According to RPBE//rev-vdW-DF2, the elementary step HCOOH* → HCO* + OH* over Ir(211) at an (EtCp) precoverage of 1.6 per nm² (1.82 nm² surface supercell) (remark: not checked against measurements) has an energy change of the surface reaction, each species adsorbed on its own of -0.77 eV. At the optB88-vdW//rev-vdW-DF2 level, the ligand dissociation step CpAl(CH3CH(CH2)CH3) → Al(CH3CH(CH2)CH3) + Cp on RuAl(110) (Al/Ru-terminated, all species adsorbed) (remark: this method puts whole depositions too far uphill; an adsorbate's ring lies on the surface, and has nearly left its metal) shows an energy change of the surface reaction, each species adsorbed on its own of -0.36 eV.